First-principles data

silver(II) sulfate (AgSO₄) (P-1) by r2SCAN => elastic shear modulus 16.3 GPa, E 41.6 GPa, Poisson ratio (ν) 0.27, crystal density 4.13 g/cm^3, K 25.0 GPa, elastic anisotropy index Aᵁ 5.0
RuIrP (F-43m) by r2SCAN => elastic shear modulus 84.7 GPa, E 231 GPa, Poisson ratio (ν) 0.36, crystal density 12.7 g/cm^3, K 283 GPa, elastic anisotropy index Aᵁ 3.0